Simulation summary

We ran DFT-r2SCAN on an oxygen-on-nitrogen substitution in monoclinic MgCoNi2N in P2/m, No. 10 (sublattice concentration 1/6) and found that its substitution energy E_sub is -0.42 eV.